Q: What does r2SCAN + T-matrix and Boltzmann transport give for a lead dopant on a carbon site in 3C-silicon carbide (space group F4̄3m, no. 216) (with 1 × 10²⁰ cm⁻³ of charge-neutral defects) (remark: this method missed its lab check)?
A: The lattice thermal conductivity at 300 K with a boundary scattering length of 20 nm is 28.4 W m-1 K-1, the lattice thermal conductivity at 300 K with a boundary scattering length of 100 nm is 59.9 W m-1 K-1 and the lattice thermal conductivity at 300 K with a boundary scattering length of 1000 nm is 91.3 W m-1 K-1.

Q: What does HSE06 (partly with r2SCAN force constants) + T-matrix and Boltzmann transport give for P on As's site in zinc-blende InAs (space group F-43m) (neutral, 1e20 defects/cm³) (remark: the same calculation in r2SCAN missed its lab check)?
A: The lattice thermal conductivity κ_L at 300 K in the mass-only approximation for defect scattering is 25.5 W m-1 K-1 and the lattice thermal conductivity at 300 K with defect scattering from force-constant changes only is 26.7 W m-1 K-1.

Task: estimate the PBEsol (partly with r2SCAN force constants) + T-matrix and Boltzmann transport result for an indium dopant on a gallium site in alpha-gallium oxide (uncharged defects at 1E20/cm3, mean over crystal directions) (remark: the same calculation in r2SCAN missed its lab check).
Answer: lattice thermal conductivity at 300 K with a boundary scattering length of 20 nm 5.53 W m-1 K-1, lattice thermal conductivity at 300 K with a boundary scattering length of 100 nm 8.41 W m-1 K-1 and lattice thermal conductivity at 300 K with a boundary scattering length of 1000 nm 12.2 W m-1 K-1

Q: What does HSE06 (partly with r2SCAN force constants) + T-matrix and Boltzmann transport give for a vanadium dopant on an indium site in rhombohedral indium gallium zinc oxide (ZnInGaO₄) (space group R3m, no. 160) (ordered model, q = +2, n_def = 1×10²⁰ cm⁻³, without phonon-carrier scattering) (remark: the same calculation in r2SCAN missed its lab check on dopants that give free carriers; the defect's scattering is probably a little low; the change in the bonds probably reaches beyond the atoms calculated; the real, disordered material conducts heat much less well)?
A: The phonon thermal conductivity normal to the c-axis at 300 K is 19.8 W m-1 K-1 and the lattice contribution to the thermal conductivity in the c direction at 300 K is 15.5 W m-1 K-1.

Task: estimate the PBEsol (partly with r2SCAN force constants) + T-matrix and Boltzmann transport result for a scandium dopant on an indium site in bixbyite indium oxide (In site with C2 symmetry, neutral charge state) (remark: the same calculation in r2SCAN missed its lab check).
Answer: κ_lat(300 K) at a defect concentration of 1×10¹⁷ cm⁻³ 12.8 W m-1 K-1, lattice thermal conductivity at 300 K for a defect concentration of 1 × 10¹⁸ cm⁻³ 12.8 W m-1 K-1, phonon thermal conductivity at 300 K and a defect density of 1 × 10¹⁹ cm⁻³ 12.8 W m-1 K-1, lattice thermal conductivity at 300 K for a defect concentration of 1 × 10²⁰ cm⁻³ 12.4 W m-1 K-1 and κ_ph (T = 300 K, n_def = 1 × 10²¹ cm⁻³) 10.3 W m-1 K-1

Task: estimate the PBEsol (partly with r2SCAN force constants) + T-matrix and Boltzmann transport result for Ta on Al's site in alpha-Al2O3 (space group R-3c) (charge +2, no free-carrier scattering, 1e20 defects/cm³) (remark: the same calculation in r2SCAN missed its lab check on dopants that give free carriers; the defect's scattering is probably a little low; may not be converged in the phonon mesh).
Answer: phonon thermal conductivity normal to the c-axis at 300 K 23.8 W m-1 K-1 and lattice contribution to the thermal conductivity in the c direction at 300 K 23.9 W m-1 K-1

Task: estimate the HSE06 (partly with r2SCAN force constants) + T-matrix and Boltzmann transport result for an yttrium dopant on a gallium site in 3C-gallium phosphide (electrically neutral) (remark: the same calculation in r2SCAN missed its lab check; from a small supercell, whose images affect the defect strongly).
Answer: κ_lat(300 K) at a defect concentration of 1×10¹⁷ cm⁻³ 111 W m-1 K-1, lattice thermal conductivity at 300 K for a defect concentration of 1 × 10¹⁸ cm⁻³ 98.2 W m-1 K-1, phonon thermal conductivity at 300 K and a defect density of 1 × 10¹⁹ cm⁻³ 67.9 W m-1 K-1, lattice thermal conductivity at 300 K for a defect concentration of 1 × 10²⁰ cm⁻³ 35.5 W m-1 K-1 and κ_ph (T = 300 K, n_def = 1 × 10²¹ cm⁻³) 15.0 W m-1 K-1

Q: What does r2SCAN + T-matrix and Boltzmann transport give for an interstitial boron atom in wurtzite gallium nitride (space group P6₃mc, no. 186) (q = +3, w/o free-carrier scattering, directional avg.) (remark: this method missed its lab check on dopants that give free carriers; the defect's scattering is probably a little low; rough, as it's largely extrapolated to long waves)?
A: The κ_ph (T = 300 K, n_def = 1 × 10²¹ cm⁻³) is 22.8 W m-1 K-1.

Task: estimate the HSE06 (partly with r2SCAN force constants) + T-matrix and Boltzmann transport result for a lithium dopant on a gallium site in zinc-blende gallium arsenide (defects of charge -2 at 1 × 10²⁰ cm⁻³, no scattering by free electrons or holes) (remark: the same calculation in r2SCAN missed its lab check on dopants that give free carriers; the change in the bonds probably reaches beyond the atoms calculated; from a small supercell, whose images affect the defect strongly).
Answer: lattice thermal conductivity κ_L at 300 K in the mass-only approximation for defect scattering 37.4 W m-1 K-1

Q: What does PBEsol (partly with r2SCAN force constants) + T-matrix and Boltzmann transport give for a substitutional fluorine dopant in cubic diamond (carbon) (charge state -1, 2 unpaired electrons, free-carrier scattering neglected, defect concentration 1 × 10²⁰ cm⁻³) (remark: the same calculation in r2SCAN missed its lab check on dopants that give free carriers; leaves out scattering by the defect's spin or reorientation; from a small supercell, whose images affect the defect strongly)?
A: The lattice thermal conductivity κ_L at 300 K in the mass-only approximation for defect scattering is 1630 W m-1 K-1 and the lattice thermal conductivity at 300 K with defect scattering from force-constant changes only is 664 W m-1 K-1.

Q: What does PBEsol (partly with r2SCAN force constants) + T-matrix and Boltzmann transport give for In on Ge's site in diamond-cubic Ge (space group Fd-3m) (charge -1, no free-carrier scattering) (remark: the same calculation in r2SCAN missed its lab check on dopants that give free carriers; the host's gap nearly or wholly closes in this functional)?
A: The κ_lat(300 K) at a defect concentration of 1×10¹⁷ cm⁻³ is 49.9 W m-1 K-1, the lattice thermal conductivity at 300 K for a defect concentration of 1 × 10¹⁸ cm⁻³ is 49.5 W m-1 K-1, the phonon thermal conductivity at 300 K and a defect density of 1 × 10¹⁹ cm⁻³ is 46.7 W m-1 K-1, the lattice thermal conductivity at 300 K for a defect concentration of 1 × 10²⁰ cm⁻³ is 36.6 W m-1 K-1 and the κ_ph (T = 300 K, n_def = 1 × 10²¹ cm⁻³) is 20.8 W m-1 K-1.

Q: What does r2SCAN + T-matrix and Boltzmann transport give for an iron dopant on a boron site in c-boron arsenide (uncharged, spin moment 1 μ_B per defect, 1e20 defects per cm³) (remark: this method missed its lab check; leaves out scattering by the defect's spin or reorientation; rough, as its spin state depends on the k-points)?
A: The lattice thermal conductivity κ_L at 300 K in the mass-only approximation for defect scattering is 326 W m-1 K-1 and the lattice thermal conductivity at 300 K with defect scattering from force-constant changes only is 88.7 W m-1 K-1.